{"formula": "NiBe3", "sg": "Immm, no. 71", "xc": "r²SCAN", "bulk modulus [GPa]": 162}
{"formula": "SrPtGe2Si2O10", "sg": "P-42_1c, no. 114", "xc": "PBE0", "atomic volume [Å³ per atom]": 14.5}